Calculated properties

crystal & symmetry & system & method & remark & result \\
\hline
ScAuCuGa & F-43m, cubic & (110) slab, thickness t = 6.7 Å & EV93 & - & electronic density of states near the Fermi level (within about 0.2 eV) 0.509 states/eV per atom \\
Ta₂MoCrN₄ & P-6m2, hexagonal & - & r²SCAN & - & a 2.844 angstrom; unit cell dimension c 11.30 angstrom; ρ 11.87 g/cm^3; average nearest-neighbor distance 2.133 angstrom; min. internuclear distance 2.067 angstrom \\
YNiCuZn & R3m, rhombohedral & - & HISS & - & electronic density of states near the Fermi level (within about 0.4 eV) 0.423 states/eV per atom \\
CrRu₂ & C2/m, monoclinic & (001) slab, thickness t = 6.0 Å & LDA & doubtful & net magnetization 0.3 μB per atom \\
Mg3Se2S & Pm & - & MS1 & - & formation enthalpy -1.4 eV/atom \\
Hf₂VTa₆C₆ & Immm, orthorhombic & - & r²SCAN & - & mean interatomic distance between vanadium and its 4 nearest neighbouring atoms 2.204 angstrom \\
FeCo3 & P-3m1 & (10-10) surface, 6.4 Å film & HSE06 & - & net magnetization 2.2 μB per atom \\
Cu₂SiS₃ & Fdd2, orthorhombic & (010) slab, thickness t = 11.0 Å & PBEsol & - & conduction band minimum below the vacuum level 4.6 eV \\
Ir₃PtCu₄ & C2/m, monoclinic & - & HSE06 & - & electronic density of states near the Fermi level (within about 0.4 eV) 0.775 states/eV per atom; shear modulus (VRH average) 66.52 GPa; Hill-averaged Young's modulus 182.2 GPa; ν (Hill average) 0.370 \\
Hf₃Zr₃TaN₈ & R-3m, rhombohedral & Va_Zr⁰ center, vs. pure elements, 30 atoms/cell & MACE-MPA-0 (machine-learned potential) & - & formation energy 2.6 eV \\
IrAsTe & P2₁/c, monoclinic & (010) slab, thickness t = 12.3 Å & HSE06 & - & conduction band minimum below the vacuum level 4.6 eV \\
cubic ReO3 & Pm-3m & Se substituting for O, 1 in 24 & PBEsol & doubtful & substitutional energy 4.6 eV \\